{"formula": "orthorhombic SmEuCuS3 (samarium europium copper sulfide)", "sg": "Pnma, orthorhombic", "xc": "r²SCAN", "remark": "4f levels left out", "E_above_hull [meV per atom]": 0.0, "density [g cm⁻³]": 5.83, "total magnetic moment without the Sm 4f contribution [μB per formula unit]": 0.00}
{"formula": "tetragonal Na-Au-Ga compound NaAuGa3", "sg": "I4mm, tetragonal", "xc": "r²SCAN", "imaginary dielectric function ε_2 (interband only) at 0.5 eV": 36, "imaginary dielectric function ε_2 (interband only) at 0.75 eV": 35, "imaginary dielectric function ε_2 (interband only) at 1 eV": 20, "imaginary dielectric function ε_2 (interband only) at 1.25 eV": 20, "imaginary dielectric function ε_2 (interband only) at 1.5 eV": 25, "imaginary dielectric function ε_2 (interband only) at 2 eV": 18}
{"formula": "MoRh4", "sg": "I4/m", "xc": "r²SCAN", "imaginary dielectric function ε_2 (interband only) at 0.5 eV": 204, "imaginary dielectric function ε_2 (interband only) at 0.75 eV": 124, "imaginary dielectric function ε_2 (interband only) at 1 eV": 96, "imaginary dielectric function ε_2 (interband only) at 1.25 eV": 74, "imaginary dielectric function ε_2 (interband only) at 1.5 eV": 63, "imaginary dielectric function ε_2 (interband only) at 2 eV": 42}
{"formula": "cubic Hf-Co-Ru compound HfCo4Ru", "sg": "F-43m, cubic", "xc": "r²SCAN", "D(E_F) [per eV per atom]": 0.98}